Calculated properties

rhombohedral NaIO3 [R3m] by HSE06 -> calculated VBM–CBM gap 3.17 eV
Na2ZnGeO4 [Pc] by HSE06 -> formation energy per atom -1.79 eV/atom
orthorhombic SiO(SO4) [I212121] by r2SCAN -> volume 16.9 Å³ per atom
VO2(B) [C2/m], j: 0.3, double counting: fixed, kelvin: 600 by PBEsol+DMFT at 600 K with J = 0.3 eV and a fixed double counting -> spectral weight on magnetic ions normalised to the total at the poorer edge of the DMFT energy gap, assigned 0 if there is no gap or a broad band sets it 0.0 %
orthorhombic lanthanum platinum iodide (LaPtI) [Pnma] by PBE -> formation energy per atom -1.10 eV/atom
LiMnI3 [R3c] by r2SCAN+U+rVV10 -> calculated density 4.78 g/cc, formation energy with respect to competing phases 39 meV atom⁻¹
triclinic Mg3Al4Si3N10 [P1] by r2SCAN -> calculated density 3.19 g/cc, formation energy with respect to competing phases 29 meV atom⁻¹, atomisation energy per atom 5.51 eV/atom
monoclinic lithium magnesium germanide (Li8MgGe) [C2/c], no spin by PBE -> formation energy per atom -0.15 eV/atom
monoclinic copper tantalum sulfide (CuTaS3) [Cm], no spin by r2SCAN -> compression modulus 37 GPa
Ba2TaMoO6 [P4/mmm] by r2SCAN -> volume 13.7 Å³ per atom
trigonal Mn2PN3 [P31] by r2SCAN+rVV10 -> formation energy per atom -0.71 eV/atom
Co4Be3B [Im-3m], element: B by PBEsol, harmonic -> lowest Γ-point optical phonon frequency (PBEsol, negative if imaginary) 115 cm⁻¹, highest zone-centre vibrational frequency in PBEsol neglecting LO–TO splitting 580 cm⁻¹, lowest phonon frequency at cell-doubling q-points (PBEsol, negative if imaginary) 140 cm⁻¹, PBEsol frequency of the most unstable phonon mode (negative, or 0 if no mode is unstable) 0 cm⁻¹, maximum phonon frequency (PBEsol) 580 cm⁻¹, mean vibrational frequency calculated with the PBEsol functional 362 cm⁻¹
hexagonal cesium magnesium arsenide (CsMgAs) [P63/mmc] by HSE06 -> calculated Eg^dir 1.34 eV
cubic IrPSe [P213] by HSE06 -> calculated VBM–CBM gap 2.26 eV
ZrNiSi [P-62m] by r2SCAN -> calculated density 6.62 g/cc, formation energy with respect to competing phases 83 meV atom⁻¹, atomisation energy per atom 5.86 eV/atom, D(EF) 0.53 per eV per atom
orthorhombic thallium gold sulfide (TlAuS2) [Cmcm] by r2SCAN+rVV10 -> calculated VBM–CBM gap 0.20 eV
hexagonal indium gallium sulfide (InGaS2) [P63mc] by r2SCAN+rVV10 -> formation energy per atom -0.70 eV/atom
KCrI4 [R-3] by PBE -> formation energy per atom -0.65 eV/atom
KCoBr3 [R-3c] by r2SCAN+rVV10 fit to orders -> magnon band width W_mag (fit to spin configurations) 77 meV, Weiss temperature θ from a fit to spin-configuration energies -548 K, magnon velocity from energy mapping 34.8 km s⁻¹
orthorhombic AgHgSbSe2S [Cmc21] by r2SCAN+rVV10 -> calculated density 6.63 g/cc, atomisation energy per atom 2.71 eV/atom
monoclinic La2BNI2 [Cm] by r2SCAN+rVV10 -> total magnetic moment per atom 0.00 μ_B/atom
monoclinic sodium calcium iron oxide (NaCa5Fe4O10) [C2] by r2SCAN+U -> formation energy per atom -2.40 eV/atom
hexagonal scandium palladium germanide (ScPdGe) [P-62m] by PBE -> volume 17.4 Å³ per atom
cubic MnGa4 intermetallic [Im-3m] by PBE -> volume 17.6 Å³ per atom
orthorhombic gadolinium nickel silicide (Gd2NiSi2) [Cmcm] by r2SCAN -> volume 20.2 Å³ per atom
orthorhombic strontium chromium oxide (Sr5Cr4O9) [Amm2] by HSE06 -> Heyd–Scuseria–Ernzerhof (HSE06) energy gap Eg 2.45 eV
monoclinic K3AuHg2Pb2 intermetallic [C2/m] by HSE06 -> calculated Eg^dir 0.17 eV
tetragonal tantalum tungsten selenide (Ta2WSe) [P4/nmm] by r2SCAN+rVV10 -> calculated VBM–CBM gap 0.00 eV
FeTaO4 [I41md], transition: Néel by r2SCAN+U fit to orders -> mean-field T_N from exchange constants fitted to magnetic orderings 313 K, Weiss temperature θ from a fit to spin-configuration energies -415 K, magnon band width W_mag (fit to spin configurations) 34 meV, magnon velocity from energy mapping 10.5 km s⁻¹ [experiment: FeTaO4 (P42/mnm): Curie-Weiss temperature -456 K]
PmCuGe [P-6m2] by r2SCAN -> formation energy per atom -0.73 eV/atom
Li7Pr2C [P2/m] by r2SCAN (remark: 4f moments left out) -> total magnetic moment per atom 0.00 μ_B/atom
monoclinic MnOCl2·2H2O [C2/m] by r2SCAN+rVV10 -> maximum on-site magnetic moment 2.15 μ_B, saturation magnetization 0.00 T, energy of the lowest non-ferromagnetic order relative to the ferromagnetic state -240 meV per magnetic atom